Computed values

crystal, system, functional, remark, result
amorphous HfO2 with 6.7 OH per 100 Å² of surface, "reaction O-H* + Y(MeCp)3 → O-Y(MeCp)2* + MeCpH (Y(MeCp)3 = tris(methylcyclopentadienyl)yttrium) at a full inhibitor layer of aniline (bound by aniline + OH* → C6H6N* + H2O; 4.2 per nm²), 1.19 nm² supercell", ωB97M-V//r2SCAN+rVV10, "not checked against measurements; a surface atom is drawn up, over an unknown barrier; from a constrained structure, not a true saddle; one patch of a glass that a learned potential made", "transition-state energy (relative to the separated reactants) 2.65 eV; activation barrier (from the adsorbed state) 3.67 eV; shift of the transition-state energy by the inhibitor (inhibited less uninhibited surface, each at its best site) 3.40 eV"
clean (110) surface of tungsten, "reaction Ru(tmm)(CO)3 → Ru(tmm)(CO)2* + CO* (Ru(tmm)(CO)3 = tricarbonyl(trimethylenemethane)ruthenium) at a full inhibitor layer of butanal (bound by butanal → C4H7O* + ½ H2; 4.0 per nm²), less one molecule per cell,, 1.48 nm² periodic slab, gas held at 10 Pa", transition-state theory on r2SCAN+rVV10, "not checked against measurements; from a constrained structure, not a true saddle; the inhibitors move aside, over an unknown barrier; the rate leaves out the wait in a deeper state, so may be far too fast; the top may be a constrained point on the way into the layer; the top may be too high; with estimated vibrations", "log10 of the net rate per site in s⁻¹, ignoring competing reactions (150 °C) -0.7; log10 of the net rate per site in s⁻¹, ignoring competing reactions (250 °C) -1.2; log10 of the net rate per site in s⁻¹, ignoring competing reactions (350 °C) -1.4"
clean (111) surface of copper, "reaction C4H7O2* + H2O → nPrCOOH + OH* at a full inhibitor layer of butanoic acid (bound by nPrCOOH → C4H7O2* + ½ H2; 6.1 per nm²), 1.48 nm² supercell", r2SCAN+rVV10, -, "H-O distance at the transition state (a bond that the reaction forms) 1.17 Å; O-H distance at the transition state (a bond that the reaction breaks) 1.21 Å; O-Cu distance at the transition state (a bond that the reaction breaks, shortest of 3) 2.11 Å; O-Cu distance at the transition state (a bond that the reaction breaks, longest of 3) 3.32 Å; lower bound on the transition state's imaginary frequency 396 cm-1; zero-point correction to the transition-state energy (relative to the separated reactants) -0.01 eV"
"SiO2 (amorphous, dried, strained exposed Si, 1.4 free OH/nm²)", "reaction Ru(tmm)(CO)3 → Ru(tmm)(CO)2* + CO (Ru(tmm)(CO)3 = tricarbonyl(trimethylenemethane)ruthenium) at a full inhibitor layer of (dimethylamino)trimethylsilane (bound by SiMe3(NMe2) → SiC3H9* + C2H6N*; 0.7 per nm²), 1.45 nm² supercell", r2SCAN+rVV10, one patch of a glass that a learned potential made; the slab has a lower form, Bader charge of the reacting O atom at the transition state -1.45 e; Bader charge of the reacting Ru atom at the transition state 0.88 e; Bader charge of the reacting C atom at the transition state 1.10 e
bare TiN(100) slab, "GaCl3 adsorbed on a full inhibitor layer of butanethiol (bound by BuSH → C4H9S* + ½ H2; 5.6 per nm²), less one molecule per cell,, 1.78 nm² supercell", transition-state theory on rev-vdW-DF2//r2SCAN+rVV10, not checked against measurements; the reference layer relaxed to a lower form; with estimated vibrations, log10 of the rate constant of molecular desorption in s⁻¹ (150 °C) 12.6
bare Ru(0001), "reaction C7H18NSi* + H2O → SiMe3(NEt2) + OH* at a full inhibitor layer of (diethylamino)trimethylsilane (bound by SiMe3(NEt2) → SiC7H18N* + ½ H2; 1.9 per nm²), 1.57 nm² cell, gas at 10 Pa", transition-state theory on rev-vdW-DF2//r2SCAN+rVV10, r2SCAN+rVV10 missed its lab check on layers' densities and losses; includes a rearrangement of the surface; other bonds change too; the loss may only thin the layer, "log10 of the net rate per site in s⁻¹, ignoring competing reactions (150 °C) -6.4; log10 of the net rate per site in s⁻¹, ignoring competing reactions (250 °C) -4.9; log10 of the net rate per site in s⁻¹, ignoring competing reactions (350 °C) -3.9; log10 of the net rate per site in s⁻¹, ignoring competing reactions (450 °C) -3.2"